Calculated properties

compound  space group  system  method  result  measured
ordered Mg0.75Zn0.25O  P4/mmm  -1.6% biaxial strain in the (001) plane  GGA-PBEsol  elastic constant C33 263.5 GPa; elastic constant C44 124.3 GPa; energy relative to the unstrained cell 5.297 meV/atom; mean in-plane stress, positive in tension -5.464 GPa; Poisson's ratio (Hill average) 0.234; longitudinal speed of sound in a polycrystal 8.575 km/s  -
potassium tantalate (KTaO3)  Pm-3m  +2% biaxial strain in the (001) plane, other dimensions held  GW (G0W0@PBE)  calculated band gap 3.19 eV  unstrained KTaO3 (perovskite, cubic, Pm-3m): band gap = 3.65 eV (77 K, second of two analyses, Faraday effect)
ordered Cd0.5Mg0.5S0.5Se0.5  R3m  -  GGA-PBEsol  formation energy -0.93 eV per atom  -
Hf1 Zn3  Fm-3m  -  GGA-PBEsol  density 10.06 g/cm³; mean distance to the nearest neighbour 2.718 Å; lattice constant a 6.277 Å; mean distance from the Zn site to its 12 nearest neighbours 2.858 Å  -